DFT results

We ran r²SCAN+U on the cobalt protactinium oxide Co2Pa2O7 (space group Fd-3m, no. 227) and found that its incompressibility is 176 GPa. We ran r²SCAN on Ta4CAs2N (space group P-3m1) and found that its incompressibility is 224 GPa. When CrAsO3 (space group Pnma, no. 62) is calculated with r²SCAN+rVV10, the incompressibility is 171 GPa. When the titanium tantalum nitride Ti2TaN3 (space group Immm, no. 71) is calculated with r²SCAN, the incompressibility is 311 GPa. When the magnesium tantalum nitride Mg2TaN3 (space group C2/m, no. 12) is calculated with r²SCAN, the incompressibility is 200 GPa. We ran r²SCAN+rVV10 on the cesium rhodium tin oxide CsRhSnO4 (space group Pmmn, no. 59) and found that its incompressibility is 79 GPa. When layered LiCrO2 (space group R-3m) is calculated with r²SCAN+U, the incompressibility is 138 GPa. Experiment gives it a bulk modulus of 161 GPa. When LaB3O6 (space group C2/c) is calculated with r²SCAN+rVV10, the incompressibility is 135 GPa. When the sodium strontium tantalum oxide Na2SrTa2O7 (space group I4/mmm, no. 139) is calculated with r²SCAN, the incompressibility is 127 GPa. When KRe3O2N4 (space group Cm) is calculated with r²SCAN+rVV10, the incompressibility is 77 GPa. We ran r²SCAN+rVV10 on TlPb2ScS4 (space group R-3m) and found that its incompressibility is 53 GPa. We ran r²SCAN on the vanadium chromium aluminum carbide V3CrAl2C2 (space group P3m1, no. 156) and found that its incompressibility is 170 GPa. We ran r²SCAN on Sr4La3Sb4Cl6 (space group R-3m, no. 166) and found that its incompressibility is 42 GPa. We ran r²SCAN on Th3Ni2RhAl3 (space group P-62m) (no spin) and found that its incompressibility is 112 GPa. When Rb2MoO4 (space group C2/m) is calculated with r²SCAN+rVV10, the incompressibility is 30 GPa. We ran r²SCAN on monoclinic CoGe and found that its incompressibility is 169 GPa.